r2SCAN+rVV10 gives a free-standing (110) film of 5 cation layers cut from polar orthorhombic (Pca21) Hf0.5Zr0.5O2 (polar axis c, Hf and Zr in alternate planes, bare) (remark: not checked against measurements) a longitudinal surface stress along the 5.06 Å edge of the surface cell (negative if compressive) of -2.03 N/m, a surface stress perpendicular to the 5.06 Å cell edge (tensile positive) of 2.38 N/m and a surface shear stress magnitude along the 5.06 Å cell vector of 0.30 N/m.